Calculated properties

With r²SCAN, we obtain for cubic PbRhHfLi [F4̄3m] a mean atomic volume of 17.1 Å³/atom.